compound	system	method	remark	Δ[E_B(O 1s) − E_B(Ga 2p)] (mean binding energies, relative to crystalline β-Ga2O3) [eV]	shift in the average binding-energy separation (O 1s minus Zn 2p) with respect to crystalline ZnO [eV]
amorphous Ga-Zn mixed oxide with a molar Ga-to-Zn ratio of 1:1	sample 8, generated by quenching, no defect introduced	HSE06 ΔSCF on r2SCAN geometries	such values missed their lab check; a learned potential made the glass	-0.24	-0.17